Calculated properties

* Al(CH3CH(CH2)CH3)3* + RuCl4* → Al(CH3CH(CH2)CH3)3Cl* + RuCl3* on the Al/Ru-terminated RuAl(110) surface: rev-vdW-DF2 (remark: this method puts whole depositions too far uphill) surface reaction energy ΔE, each adsorbate in its own cell 1.21 eV
* the reaction NH2N* → NH2* + N* on Pt(111): RPBE//rev-vdW-DF2 (remark: not checked against measurements) surface reaction energy ΔE, each adsorbate in its own cell -0.38 eV
* hydroxylated hexagonal La2O3(0001) surface with 10.0 OH/nm², reaction O-H* + O-La(C5H5)2* → (O)2La(C5H5)* + CpH (later ligand exchange; following O-H* + LaCp3 → O-La(C5H5)2* + CpH; the grafted La is bonded to one O and two OH of the surface), surface supercell of 1.20 nm²: RPBE//r2SCAN+rVV10 (remark: not checked against measurements) reaction energy with products at infinite separation 0.45 eV, energy change of reaction to the separated products at the most favorable site identified 0.28 eV, reaction energy ΔE before by-product desorption, products adsorbed 0.79 eV, energy required to desorb the gaseous product -0.34 eV
* decomposition of adsorbed SiH2I2 to adsorbed SiHI2 and adsorbed H on silicon-terminated C54 TiSi2(111) with 5.9 preadsorbed iodine atoms per square nanometer, A = 1.36 nm²: optB88-vdW//rev-vdW-DF2 (remark: not checked against measurements; the surface itself rearranges; the layer rearranges into a higher form than its reference, and a lower one may exist; the layer has a lower arrangement that the search missed) surface reaction energy ΔE, each adsorbate in its own cell 0.13 eV
* OH-terminated α-Al2O3(0001) with a bridging-OH coverage of 15.3 per nm², reaction O-H* + Ni(acac)2 → O-Ni(acac)* + Hacac (first ligand exchange), surface supercell of 1.37 nm²: HSE06-D3(BJ)//r2SCAN+rVV10 (remark: not checked against measurements) ΔE_rxn from the separated reactants to the separated products -0.25 eV, E(separated products, best site found) − E(separated reactants) -0.43 eV, reaction energy from separated reactants to adsorbed products, before desorption -1.37 eV, energy required to desorb the gaseous product 1.12 eV
* (0001)-oriented β-Si3N4 covered by NH2 and NH species at respective areal densities of 6.0 and 6.0 per nm², etch step (*N)2(*NH)SiF + HF(g) + H2O(g) → (*N)2SiF2···*NH2 + H2O(g) (HF adding across the Si-N back bond (to *NH), with H2O as the proton's relay; biaxially strained by -4%), in-plane cell area of 1.38 nm²: HSE06-D3(BJ)//r2SCAN+rVV10 (remark: not checked against measurements; other bonds change too) ΔE (separated reactants → separated products) 0.38 eV, reaction energy from separated reactants to adsorbed products -0.03 eV, E_des of the gaseous product 0.40 eV
* a-SiO2 with a surface Si-CH3 concentration of 4.1 × 10¹⁴ cm⁻², etch step (*O)2Si(CH3)2 + HF(g) + NH3(g) → (*O)SiF(CH3)2 + *OH + NH3(g) (HF breaking the Si-O back bond, with NH3 as the proton's relay), Si center, neighbors before reaction O (1.64 Å), O (1.65 Å), C (1.84 Å) and C (1.85 Å), scission of the 1.64 Å bond, 1.45 nm² cell: HSE06-D3(BJ)//r2SCAN+rVV10 with a CCSD(T) cluster correction (remark: not checked against measurements; may include the release of crowding strain; one patch of a glass that a learned potential made; one site of one small amorphous model) ΔE (separated reactants → separated products) -0.34 eV, reaction energy from separated reactants to adsorbed products -0.94 eV
* otherwise clean Ge(001)-2×1, strained by −1.5% in its plane, reaction PH2* → PH* + H* (decomposition of an adsorbed fragment; the group's H moves to a surface Ge atom that is two bonds from its site, and its P atom bonds to a surface Ge atom that is two bonds from its site) at the two atoms of one dimer (Ge-PH2 and Ge-H), 2.48 nm² cell: RPBE//r2SCAN+rVV10 (remark: not checked against measurements) reaction energy to the product, at the best site found 0.15 eV
* dissociation of adsorbed HN(CH3)2 into adsorbed N(CH3)2 and H on Mo/Si-terminated tetragonal MoSi2(110): r2SCAN+rVV10//rev-vdW-DF2 (remark: not checked against measurements) surface reaction energy ΔE, each adsorbate in its own cell 0.44 eV
* GeO2 (amorphous), reaction Ge-O + CH3OH → Ge-OCH3 + H-O of one molecule with one Ge-O bond, single typical site: bond length 1.74 Å, Ge under attack with 4 O neighbors, departing O with 2 Ge neighbors and a bond angle of 126°: r2SCAN on r2SCAN+rVV10 geometries (remark: the same calculation in r2SCAN+rVV10 missed its lab check on reaction energies; a learned potential made the glass) overall reaction energy from the free gas molecule and guest-free glass to the product (negative if downhill) 0.73 eV
* β-phase Ga2O3(010) surface after hydroxylation, with areal densities of 5.8 nm⁻² for terminal OH and 5.8 nm⁻² for bridging OH, reaction O-GaEt2* + O3 → O-GaEt(OOOEt)* (oxidant's insertion; following O-H* + GaEt3 → O-GaEt2* + C2H6; the grafted Ga is bonded to one O and one OH of the surface), surface supercell of 1.37 nm²: r2SCAN+rVV10 (remark: not checked against measurements) reaction energy from separated reactants to product -3.88 eV
* cyclo[CCCHCHCH]_ad → CCHCHCHC_ad on the (100) surface of Ir: rev-vdW-DF2 (remark: not checked against measurements) surface reaction energy ΔE, each adsorbate in its own cell -0.36 eV
* CH3CH2I* → CH2CH2I* + H* on Rh(111) precovered with 5.0 I/nm², A = 1.01 nm²: r2SCAN+rVV10//rev-vdW-DF2 (remark: not checked against measurements; an adsorbed state may be short-lived; the slab's lower magnetic state isn't used) surface reaction energy ΔE, each adsorbate in its own cell 0.58 eV
* Cu(CH3CH(CH3)NC(CH2)NCH(CH3)CH3)(ads) → Cu(ads) + CH3CH(CH3)NC(CH2)NCH(CH3)CH3(ads) on η2-CuAl(001) (mixed Al/Cu termination, cell axes ordered b < c < a): rev-vdW-DF2 (remark: this method puts whole depositions too far uphill) surface reaction energy ΔE, each adsorbate in its own cell 0.00 eV
* H/Si(110) surface, H-covered everywhere but the reaction site, reaction Cl* + H* → HCl(g) (recombinative desorption) at two top atoms that face each other across a trough (Ge-Cl and Ge-H), surface supercell of 1.25 nm²: r2SCAN+rVV10 (remark: not checked against measurements) reaction energy with products at infinite separation 2.40 eV
* the reaction HCl* → Cl* + H* on Si-terminated tetragonal WSi2(112) precovered with 12.1 F per nm², 1.24 nm² cell: r2SCAN+rVV10//rev-vdW-DF2 (remark: not checked against measurements; the surface itself rearranges; the layer rearranges into a higher form than its reference, and a lower one may exist; the layer has a lower arrangement that the search missed; the search may have missed a lower arrangement of the layer; may include a further rebuilding of the surface) surface reaction energy ΔE, each adsorbate in its own cell -1.12 eV
* the reaction Si(CH3)(N(C(CH3)(NCH3))(CH3))* → Me-amd* + SiCH3* on Co(0001), Me-amd: N,N'-dimethylacetamidinate: rev-vdW-DF2 (remark: not checked against measurements) surface reaction energy ΔE, each adsorbate in its own cell -0.13 eV
* Si2N2O (amorphous, surface groups per nm²: 1.7 NH2, 3.4 OH, 3.4 NH), etch step (*O)Si(OH)3 + H2O(g) → *OH + Si(OH)4(g) (H2O breaking the last Si-O back bond; once the site has reacted with 2 H2O), initial d(Si-O) = 1.62, 1.62, 1.63, 1.63 Å at the reacting Si, 1.62 Å bond broken, cell area 1.18 nm²: RPBE//r2SCAN+rVV10 (remark: not checked against measurements; its edge-sharing tetrahedra may be unusually reactive; one patch of a glass that a learned potential made; one site of one small amorphous model; the surface is metastable, as it has a lower form) ΔE (separated reactants → separated products) 0.27 eV, reaction energy from separated reactants to adsorbed products 0.06 eV, E_des of the gaseous product 0.21 eV
* the reaction SiH2I2* → SiHI2* + H* on Si-terminated MnP-type RhSi(011) (axes b < a < c) precovered with 4.4 CH2CHCH2 per nm², 1.58 nm² cell: optB88-vdW//rev-vdW-DF2 (remark: not checked against measurements; the layer rearranges into a higher form than its reference, and a lower one may exist) surface reaction energy ΔE, each adsorbate in its own cell -0.50 eV
* clean (110) surface of InP, etch step *PH2 + *PH → *P + PH3(g) (PH3 forming from PH2 and a neighbouring PH; once the site has reacted with 3 HF), cell area 1.47 nm²: ωB97M-V//r2SCAN+rVV10 (remark: not checked against measurements; the initial surface may have a lower form; the reference surface relaxed to a lower form) ΔE_rxn (to separated products) 2.12 eV, E_rxn to the adsorbed product state 0.92 eV
* hydrogenated amorphous silicon carbonitride (SiCN:H) with 21% H (modelled as Si46N32C26H28), reaction Si-C + H2 → Si-H + H-C of one molecule with one Si-C bond, at one 1.96 Å bond picked as typical, with the attacked Si bonded to 3 N and 1 C, and the leaving C to 4 Si at angles of 111°, 122° and 127° to the bond: rev-vdW-DF2 on r2SCAN+rVV10 geometries (remark: the same calculation in r2SCAN+rVV10 missed its lab check on reaction energies; the glass is a bond-switching model; this glass's gap and easiest reactions may be those of defects) overall reaction energy from the free gas molecule and guest-free glass to the product (negative if downhill) 1.15 eV
* SnO2 (amorphous), reaction Sn-O + HBr → Sn-Br + H-O of one molecule with one Sn-O bond, lowest obtained in a survey of bonds of the same type: r2SCAN+rVV10 (remark: this method missed its lab check on reaction energies; a learned potential made the glass; the search is unsure in glasses with a metal; includes a lasting rearrangement of the glass) overall reaction energy from the free gas molecule and guest-free glass to the product (negative if downhill) -0.07 eV
* Ta(110) clean surface, reaction WF5* → WF4* + F* (further dissociation; following WF6 → WF5* + F*; the grafted W is bonded to four Ta of the surface), surface supercell of 1.23 nm²: RPBE//r2SCAN+rVV10 (remark: not checked against measurements; its electronic state is in doubt; the starting surface has a lower form) ΔrE -0.82 eV, reaction energy to the product, at the best site found -0.87 eV
* five-coordinate site of α-AlF3(01-12), ligand transfer F* + TiCl4 → Cl* + TiFCl3, which hands Cl to a top Al atom (originally bonded to 5 F; already with 2 Cl in place of as many F), cell area 1.92 nm²: rev-vdW-DF2//r2SCAN+rVV10 (remark: not checked against measurements; other bonds change too; the ligand ends on another atom) ΔE_rxn (separated reactants → separated products) 0.03 eV
* adsorbate-free Ge(001)-(2×1), reaction P (second layer) + Ge (top layer) → P (top layer) + Ge (second layer) (direct exchange between the top two layers; the two bonded atoms swap places directly, with no adatom or vacancy to help), surface supercell of 2.56 nm²: rev-vdW-DF2//r2SCAN+rVV10 (remark: not checked against measurements; the reference surface relaxed to a lower form) ΔrE -0.04 eV, reaction energy to the product, at the best site found -0.07 eV
* H-covered (000-1) surface of InN, reaction H* + H* → H2(g) (recombinative desorption) at two neighbouring top atoms (N-H and N-H), H coverage of 3/4 monolayer, surface supercell of 1.30 nm²: r2SCAN+rVV10 (remark: not checked against measurements; its electronic state is in doubt) reaction energy ΔE before by-product desorption, products adsorbed 4.67 eV, energy required to desorb the gaseous product 0.06 eV
* HCOOH* → HCOO* + H* on Ru(10-15) precovered with 1.2 dmbd nm⁻², 1.69 nm² cell, dmbd: 2,3-dimethylbutadiene: r2SCAN+rVV10//rev-vdW-DF2 (remark: not checked against measurements; an adsorbed state may be short-lived) surface reaction energy ΔE, each adsorbate in its own cell -1.35 eV
* *SiHI3 → *SiHI2 + *I on Mo5Si3(110) (Si-terminated): rev-vdW-DF2 (remark: not checked against measurements) surface reaction energy ΔE, each adsorbate in its own cell -2.34 eV
* CH2CH(CH2)NC(CH3)NC(CH2)CH2(ads) → CH3CNCH(CH2)CH2(ads) + CH2C(CH2)N(ads) on NiAl(100) with Al termination: rev-vdW-DF2 (remark: not checked against measurements) surface reaction energy ΔE, each adsorbate in its own cell -0.78 eV
* the reaction CH2C(CH2)NH* → CH2C(CH2)N* + H* on Ni/Si-terminated NiSi(010) (axes b < a < c): RPBE//rev-vdW-DF2 (remark: not checked against measurements) surface reaction energy ΔE, each adsorbate in its own cell 0.12 eV
* SiHBr3* scission to SiBr3* + H* on Si-terminated ZrSi2 (021) (axis convention c < a < b): optB88-vdW//rev-vdW-DF2 (remark: not checked against measurements) surface reaction energy ΔE, each adsorbate in its own cell -1.27 eV
* Si(100)-(2×1) surface with every surface dimer terminated by one H per atom, etch step (*Si)SiH3 + *Si-H → *Si-*Si + SiH4(g), where the two that stay were already bonded before the step (SiH4 leaving, with a neighbour's H; once the site has reacted with 2 H2), cell area 1.18 nm²: RPBE//r2SCAN+rVV10 (remark: not checked against measurements; the atom is taken from another neighbour than the equation's) ΔE of reaction to fully separated products, at the best site located 0.73 eV